[PBEsol] Mn5NiSn2N2 in I4/mmm (remark: doubtful): density of states within about 0.4 eV of the Fermi level = 0.765 states/eV per atom, spin polarisation near the Fermi level = 0.93 %, shear modulus (Hill average) = 91.40 GPa, Young's modulus (Hill average) = 225.1 GPa, highest zone-centre vibration of the computed cell = 694.3 cm⁻¹, largest spin moment on one atom = 1.586 μB
[r2SCAN+SOC] Ca₄Ag₃AuSb₄ in Imm2, orthorhombic: density of states within about 0.4 eV of the Fermi level = 0.084 states/eV per atom
[HSEsol] Pd3MgIn2 in P-3m1: density of states within about 0.4 eV of the Fermi level = 0.283 states/eV per atom
[OFR2] Ti4N in Pm-3m: density of states within about 0.4 eV of the Fermi level = 0.984 states/eV per atom
[r2SCAN+rVV10] MnPd₃O₆ in Cmmm, orthorhombic: density of states within about 0.4 eV of the Fermi level = 0.337 states/eV per atom, spin polarisation near the Fermi level = -4.79 %, largest spin moment on one atom = 4.059 μB
[r2SCAN] GaAl₂AsN₂ in P3m1, trigonal: density of states within about 0.4 eV of the Fermi level = 0.114 states/eV per atom
[PBEsol] La₄Pd₃O₈ in I4/mmm, tetragonal: density of states within about 0.4 eV of the Fermi level = 0.152 states/eV per atom
[SG4] A15 Mo3Pt in Pm-3n: density of states within about 0.4 eV of the Fermi level = 1.004 states/eV per atom
[r2SCAN] TaTiPd₄Zn₂ in Cmmm, orthorhombic: density of states within about 0.4 eV of the Fermi level = 0.549 states/eV per atom, spin polarisation near the Fermi level = 32.92 %, highest zone-centre vibration of the computed cell = 243.6 cm⁻¹, largest spin moment on one atom = 0.516 μB, energy of mixing from TiPd2Zn and TaPd2Zn in the I4/mmm structure = -6.856 meV/atom
[LDA] LaCePt₂In₆ in Amm2, orthorhombic: density of states within about 0.4 eV of the Fermi level = 1.351 states/eV per atom, spin polarisation near the Fermi level = 45.58 %, largest spin moment on one atom = 0.741 μB
[r2SCAN+SOC] Hf₅Sc₃In in Fmm2, orthorhombic: density of states within about 0.4 eV of the Fermi level = 1.173 states/eV per atom
[TASK] Ba2HgBiSb in P21/m: density of states within about 0.4 eV of the Fermi level = 0.190 states/eV per atom
[r2SCAN] Sr₃FeNb₂O₉ in P3̄m1, trigonal: density of states within about 0.4 eV of the Fermi level = 0.158 states/eV per atom, spin polarisation near the Fermi level = -95.97 %, shear modulus (Hill average) = 76.02 GPa, Young's modulus (Hill average) = 197.8 GPa, elastic constant C11 = 267.7 GPa, elastic constant C12 = 107.3 GPa
[PBEsol] ZrSc₇Sb₄ in I4̄2m, tetragonal: density of states within about 0.4 eV of the Fermi level = 0.849 states/eV per atom, shear modulus (Hill average) = 43.40 GPa, Young's modulus (Hill average) = 110.8 GPa, highest zone-centre vibration of the computed cell = 280.4 cm⁻¹, energy of mixing from Sc2Sb and Zr2Sb in the P4/nmm structure = -3.904 meV/atom, Poisson's ratio (Hill average) = 0.277
[r2SCAN+SOC] Hf₂PdPt₃Au₂ in C222, orthorhombic: density of states within about 0.4 eV of the Fermi level = 0.282 states/eV per atom
[r2SCAN+rVV10] CaMgInZn₂ in F222, orthorhombic: density of states within about 0.4 eV of the Fermi level = 0.446 states/eV per atom
[PBEsol] ordered Hf₀.₅Ti₀.₅W₂ in F4̄3m, cubic: density of states within about 0.4 eV of the Fermi level = 0.478 states/eV per atom, highest zone-centre vibration of the computed cell = 284.7 cm⁻¹
[HSE06] LuSc₃In₄ in I4/mmm, tetragonal: density of states within about 0.4 eV of the Fermi level = 0.622 states/eV per atom, shear modulus (Hill average) = 41.47 GPa, Young's modulus (Hill average) = 103.9 GPa, highest zone-centre vibration of the computed cell = 237.2 cm⁻¹, energy of mixing from ScIn and LuIn in the P4/mmm structure = 10.57 meV/atom, Poisson's ratio (Hill average) = 0.253
[LDA] Cr₆PdPtN₂ in Fm3̄m, cubic: density of states within about 0.4 eV of the Fermi level = 1.263 states/eV per atom, shear modulus (Hill average) = 166.6 GPa, Young's modulus (Hill average) = 425.8 GPa, Poisson's ratio (Hill average) = 0.278, longitudinal speed of sound in a polycrystal = 7.381 km/s, transverse speed of sound in a polycrystal = 4.091 km/s
[HISS+SOC] Hf₃WSe₅Te₃ in P3m1, trigonal: density of states within about 0.4 eV of the Fermi level = 0.182 states/eV per atom
[r2SCAN] ordered TiW₀.₅Mo₀.₅SSe₃ in Pmm2, orthorhombic: density of states within about 0.4 eV of the Fermi level = 0.484 states/eV per atom
[r2SCAN] ordered Hf₀.₅Zr₁.₅ZnIn in I4mm, tetragonal: density of states within about 0.4 eV of the Fermi level = 0.767 states/eV per atom, highest zone-centre vibration of the computed cell = 224.5 cm⁻¹, energy of mixing from Zr2ZnIn and Hf2ZnIn in the P4/mmm structure = -1.580 meV/atom
[optPBE-vdW] Nb2CrCN2 in Pm: density of states within about 0.4 eV of the Fermi level = 0.389 states/eV per atom
[r2SCAN+rVV10] Nb₁₁Fe in Immm, orthorhombic: density of states within about 0.4 eV of the Fermi level = 1.089 states/eV per atom